DFT results

r2SCAN+rVV10 run on Bi₂Mn₂Ba₂O (P6₃/mmc), at 300 K finished: median MFP of heat-carrying phonons = 34 nm, median heat-carrier speed = 1.6 km s⁻¹, τ_median of heat-conducting phonons = 25 ps
DFT (r2SCAN) run on SnNa₅P₃ (P2₁/c), at 300 K finished: median MFP of heat-carrying phonons = 8.4 nm, median heat-carrier speed = 2.4 km s⁻¹, τ_median of heat-conducting phonons = 3.4 ps